Computed values

3R-CuLaO2, Ge replacing Cu, 1 in 8 / DD-RSH-CAM / calculated largest energy gap near the Fermi level: 1.931 eV / calculated occupied-unoccupied gap: 1.931 eV / net spin magnetic moment per cell: 1 Bohr magnetons / maximum site-projected spin moment: 0.118 Bohr magnetons
Ta2Te3, S replacing Te (site 1 of 3) in a sheet, 1 in 18 / r²SCAN / electron work function: 4.4 eV
Nb5TaAs2P4 in P1, neutral antisite As on the Nb sublattice (site 3 of 5), 48-atom cell, from the pure elements / optB88-vdW (remark: doubtful: it includes the strain energy of another functional's geometry) / E_f: 4.0 eV
B2 ruthenium aluminide, Y replacing Ru, 1 in 16 / OFR2 / density of states within about 0.4 eV of the Fermi energy: 0.753 states/eV per atom
Zr3ZnO in Cmcm, (110) surface, 9.7 Å film / DFT-LDA / electron work function: 2.9 eV
MgZr3Rh4 in R-3m, (11-20) surface, 4.6 Å film / r²SCAN / density of states within about 0.2 eV of the Fermi energy: 0.691 states/eV per atom
In2Mg5Sr in Immm, (010)-oriented surface, 4.3 Å film / HSEsol / calculated band-gap energy: 0.0 eV
RuTa2 in P-3m1, Nb replacing Ta (next to 5 Ru and 3 Ta), 1 in 24 / r²SCAN+SOC (remark: doubtful: it includes the strain energy of another functional's geometry) / energy of substitution: 0.2 eV
PbClI in P4/nmm, (100)-oriented surface, 9.5 Å film / GGA-PBEsol / ionization potential (IP): 6.5 eV
ordered Zr1.5Ti1.5Au in Pmm2, neutral antisite Zr on the Au sublattice (site 1 of 2), 32-atom cell / WC / density of states within about 0.4 eV of the Fermi energy: 1.208 states/eV per atom
Mg2RuIn in P63/mmc, (0001) surface, 4.2 Å film / rMS-RPBEl (remark: doubtful) / density of states within about 0.2 eV of the Fermi energy: 0.785 states/eV per atom
In6AsP5 in P31m / GGA-PBEsol / bulk modulus K: 64 GPa
HfO2 in P42/nmc, Co substituting for Hf, 12.5% Co / HISS (remark: doubtful) / calculated largest energy gap near the Fermi level: 3.285 eV; vs expt.: undoped HfO2 (phase not stated): band gap 5.8 eV
Sc4Ge2O in I4/mmm, (100) surface, 4.1 Å film / r²SCAN / average nearest-neighbor distance ⟨d_NN⟩: 2.410 angstrom / vertical distance between the film's topmost and bottommost nuclei: 2.377 angstrom / minimum distance between any two atoms: 2.075 angstrom
TaS2H in R3m, two-dimensional crystal, 4 layers / r²SCAN+D3(BJ) (remark: doubtful) / conduction band minimum below the vacuum level: 4.2 eV
Mn3Ge2 in R-3m / PET-OMat-S (machine-learned potential) / lowest optical phonon frequency at Γ (imaginary shown as negative): 105.7 1/cm